Computed values

Compound, Symmetry, Theory, Result, expt.
D022 VPt3, -, r2SCANh, V spin moment 1.59 μ_B; Pt spin moment 0.09 μ_B, "VPt3 (phase not stated): ordered moment = 1 μB (for V, 1.7 K, atomically ordered)"
VAu2, Cmcm, revTPSS, V spin moment 1.82 μ_B, -
1T-vanadium diselenide, "P-3m1, #164", rev-vdW-DF2, V spin moment 0.56 μ_B, -
VCl3, R-3, rVV10, V spin moment 1.69 μ_B, -
BaV6O11, "P63/mmc, #194", HSE06+D3, V spin moment 1.51 μ_B, -
Pb2(VO)3(SeO3)5, "Pnma, #62", HSE06, V spin moment 0.71 μ_B, -
VCo3, "P63/mmc, #194", revPBE, V spin moment 0.00 μ_B; Co spin moment 0.00 μ_B, -
bcc vanadium, -, LDA, V spin moment 0.00 μ_B, -
Rh2VSn, I4/mmm, B3LYP, V spin moment 2.05 μ_B, -
rock-salt VO, Fm-3m, MS2, V spin moment 1.99 μ_B, -
cubic Laves phase HfV2, -, SCAN, V spin moment 0.96 μ_B, -